Crystal & Symmetry & System & Theory & Remark & Surface energy σ [J m-2] \\
\hline
MgSnAsP & Cc, #9 & (010) slab & r2SCAN+rVV10 & - & 0.82 \\
Ho₅CuS₄ & I4/m, #87 & (100) slab & r2SCAN meta-GGA & - & 1.08 \\
NaPrPb & P6₃/mmc, #194 & (112̄0) slab & r2SCAN meta-GGA & - & 0.73 \\
zinc-blende GeSi & F-43m & (110) surface & r2SCAN+rVV10 & - & 1.58 \\
La₅N₄Cl & C2/m, #12 & (101) slab & r2SCAN+rVV10 & - & 0.89 \\
L12 Fe₃Ga & - & (221) slab & r2SCAN meta-GGA & - & 2.21 \\
CIPS (CuInP2S6) & Cc & (010) surface & r2SCAN meta-GGA & perhaps lowered by a distortion & 0.32 \\
Pr₂InN & Cmcm, #63 & (150) slab & r2SCAN meta-GGA & - & 0.84 \\
Ta3Zn2N & P4132 & (111) surface & r2SCAN meta-GGA & - & 2.64 \\
L12 Fe₃Ni & - & (100) slab & r2SCAN meta-GGA & - & 2.42 \\
Ca₂Ge & Pnma, #62 & (210) slab & r2SCAN meta-GGA & - & 0.80 \\
Sc4OsPt3 & P4/mmm & (111) surface & r2SCAN meta-GGA & - & 1.75 \\
Bi₂IrO₆ & P4₂/mnm, #136 & (210) slab & r2SCAN meta-GGA & perhaps lowered by a distortion & 0.58 \\
Zr₃O & R3̄c, #167 & (0001) slab & DFT (PBEsol) & - & 1.96 \\
SrPtCd & Pnma, #62 & (100) slab & r2SCAN meta-GGA & - & 0.84 \\
Er5HgTl3 & P63/mcm & (21-31) surface & r2SCAN meta-GGA & - & 1.17 \\
YAu₂Zn₃ & P6/mmm, #191 & (202̄1) slab & r2SCAN meta-GGA & - & 1.27 \\
ThAgSn₂ & P4/mmm, #123 & (211) slab & r2SCAN meta-GGA & - & 0.89 \\
kesterite AgCuZnSnSe₄ & - & (110) slab & r2SCAN+rVV10 & may be polar & 0.56 \\
Li₂ZrTeO₆ & R3, #146 & (011̄5) slab & r2SCAN meta-GGA & - & 1.42 \\
Mg₇Sn & P6̄m2, #187 & (101̄0) slab & r2SCAN meta-GGA & - & 0.61 \\
Ba2MnCd2As2O2 & I4/mmm & (103) surface & r2SCAN meta-GGA & - & 0.67 \\
V₄Si₂C & Pbam, #55 & (110) slab & r2SCAN meta-GGA & - & 2.74 \\
Er₂Be₂GeO₇ & P4̄2₁m, #113 & (211) slab & r2SCAN meta-GGA & may be polar & 1.57 \\
In₄PbBi₃ & I4/mcm, #140 & (112) slab & r2SCAN+rVV10 & perhaps lowered by a distortion & 0.49 \\
Sc₂FeSi₂ & C2/m, #12 & (201̄) slab & r2SCAN meta-GGA & - & 1.28 \\
Sc4Te3 & Cmmm & (201) surface & r2SCAN meta-GGA & - & 0.35 \\
Al₅Se₈ & F4̄3m, #216 & (210) slab & r2SCAN meta-GGA & perhaps lowered by a distortion & 0.19 \\
Cs₄TeO₅ & I4, #79 & (112) slab & r2SCAN meta-GGA & - & 0.29 \\
ZrTi₂N & Cmmm, #65 & (021) slab & r2SCAN meta-GGA & - & 2.26 \\
Zr₃In & P4/mmm, #123 & (001) slab & r2SCAN+rVV10 & - & 1.78 \\
NiAs-type ScTe & P6₃/mmc, #194 & (101̄2) slab & DFT (PBEsol) & - & 0.80 \\